Calculated properties

We ran optB88-vdW on rev-vdW-DF2 geometries on an ordered monolayer of the phosphonic acid C6H7O3P (R-PO(OH)2 → RPO3H* + H*, R = phenyl, H* on a surface anion) on bare m-HfO$_{2}$(001) surface (3.79 molecules per square nanometre, with 2 in the computational cell) (remark: this kind of calculation missed its lab check; such changes were mostly too negative; includes a rearrangement of the surface) and found that its change in work function on coating (the step in the vacuum level, with no band bending) is -1.78 eV.
We ran r2SCAN+rVV10 on rev-vdW-DF2 geometries on an ordered monolayer of the sulfonic acid C18H38O3S (R-SO3H → RSO3* + H*, R = octadecyl, H* on a surface anion) on clean (0001) facet of α-phase Al$_{2}$O$_{3}$ (5.11 molecules per square nanometre, with 1 in the computational cell) (remark: this kind of calculation missed its lab check; such changes were mostly too negative) and found that its change in work function on coating (the step in the vacuum level, with no band bending) is -1.98 eV.
We ran rev-vdW-DF2 on an ordered monolayer of the carboxylic acid C11H5F17O2 (R-COOH → RCOO* + ½ H2, R = 1H,1H,2H,2H-perfluorodecyl) on pristine Cu(100) (3.16 molecules per square nanometre, with 1 in the computational cell) (remark: this kind of calculation missed its lab check; such changes were mostly too negative) and found that its change in work function on coating is 0.60 eV.
When an ordered monolayer of the phosphonic acid C11H25O4P (R-PO(OH)2 → RPO3H* + ½ H2, R = 11-hydroxyundecyl) on bare Mo(110) (4.09 molecules per nm², 2 per cell) is calculated with optB88-vdW on rev-vdW-DF2 geometries (remark: this kind of calculation missed its lab check; such changes were mostly too negative; noisy by about 0.05 eV), the change in work function on coating is -1.88 eV.
When an ordered monolayer of the alcohol C8H18O (R-OH → RO* + ½ H2, R = octyl) on bare Ru(0001) (5.29 molecules per nm², 1 per cell) is calculated with rev-vdW-DF2 (remark: this kind of calculation missed its lab check; such changes were mostly too negative), the change in work function on coating is -2.20 eV.
We ran r2SCAN+rVV10 on rev-vdW-DF2 geometries on an ordered monolayer of the phosphonic acid C8H19O3P (R-PO(OH)2 → RPO3H* + ½ H2, R = octyl) on pristine Au(111) (3.92 molecules per square nanometre, with 2 in the computational cell) (remark: this kind of calculation missed its lab check; such changes were mostly too negative; without the herringbone reconstruction) and found that its change in work function on coating is -0.53 eV.
We ran BEEF-vdW on rev-vdW-DF2 geometries on an ordered monolayer of the phosphonic acid C12H24F3O3P (R-PO(OH)2 → RPO3H* + H*, R = 12,12,12-trifluorododecyl, H* on a surface anion) on bare m-WO$_{3}$(001) surface (3.69 molecules per square nanometre, with 2 in the computational cell) (remark: this kind of calculation missed its lab check; such changes were mostly too negative; protons moved, so the layer isn't quite the equation's product) and found that its change in work function on coating (the step in the vacuum level, with no band bending) is -0.74 eV.
We ran rev-vdW-DF2 on an ordered monolayer of the alkyne C14H26 (R-C≡CH → RCC* + ½ H2, R = dodecyl) on bare W(110) (4.04 molecules per nm², 2 per cell) (remark: this kind of calculation missed its lab check; such changes were mostly too negative) and found that its change in work function on coating is -1.12 eV.
When an ordered monolayer of the silanetriol C11H27NO3Si (O-H* + R-Si(OH)3 → O-Si(OH)2R* + H2O, R = 11-aminoundecyl) on OH-terminated α-cristobalite SiO$_{2}$(101) (single silanols, 4.9 nm⁻²) (2.45 molecules per square nanometre, with 1 in the computational cell) is calculated with BEEF-vdW on rev-vdW-DF2 geometries (remark: this kind of calculation missed its lab check; such changes were mostly too negative; the silanes aren't cross-linked), the change in work function on coating (the step in the vacuum level, with no band bending) is 0.60 eV.
We ran BEEF-vdW on rev-vdW-DF2 geometries on an ordered monolayer of the thiol C6H5F9S (R-SH → RS* + ½ H2, R = 1H,1H,2H,2H-perfluorohexyl) on pristine Ag(111) (2.78 molecules per square nanometre, with 1 in the computational cell) (remark: this kind of calculation missed its lab check; without the metal adatoms that real thiolates bind; such changes were mostly too negative) and found that its change in work function on coating is 0.52 eV.
When an ordered monolayer of the thiol C10H5F17S (R-SH → RS* + H*, R = 1H,1H,2H,2H-perfluorodecyl, H* on a surface anion) on TiO$_{2}$(101) (anatase, clean surface) (2.07 molecules per square nanometre, with 2 in the computational cell) is calculated with optB88-vdW on rev-vdW-DF2 geometries (remark: this kind of calculation missed its lab check; such changes were mostly too negative; protons moved, so the layer isn't quite the equation's product), the change in work function on coating (the step in the vacuum level, with no band bending) is -0.26 eV.
We ran optB88-vdW on rev-vdW-DF2 geometries on an ordered monolayer of the carboxylic acid C13H26O2 (R-COOH → RCOO* + ½ H2, R = dodecyl) on bare TiN(100) (3.74 molecules per nm², 1 per cell) (remark: this kind of calculation missed its lab check; such changes were mostly too negative; noisy by about 0.05 eV) and found that its change in work function on coating is 0.21 eV.
We ran r2SCAN+rVV10 on rev-vdW-DF2 geometries on an ordered monolayer of the thiol C8H18S (R-SH → RS* + H*, R = octyl, H* on a surface anion) on bare m-ZrO$_{2}$($\bar{1}$11) surface (2.25 molecules per square nanometre, with 1 in the computational cell) (remark: this kind of calculation missed its lab check; such changes were mostly too negative) and found that its change in work function on coating (the step in the vacuum level, with no band bending) is -0.72 eV.
When an ordered monolayer of the sulfonic acid C8H18O3S (R-SO3H → RSO3* + H*, R = octyl, H* on a surface anion) on bare Cu2O(111) (3.23 molecules per nm², 1 per cell) is calculated with rev-vdW-DF2 (remark: this kind of calculation missed its lab check; such changes were mostly too negative; a non-stoichiometric surface may be more stable; includes a rearrangement of the surface), the change in work function on coating (the step in the vacuum level, with no band bending) is -0.80 eV.
We ran BEEF-vdW on rev-vdW-DF2 geometries on an ordered monolayer of the thiol C8H18S (R-SH → RS* + H*, R = octyl, H* on a surface anion) on bare wurtzite ZnO(10-10) (4.47 molecules per nm², 3 per cell) (remark: this kind of calculation missed its lab check; such changes were mostly too negative) and found that its change in work function on coating (the step in the vacuum level, with no band bending) is -0.55 eV.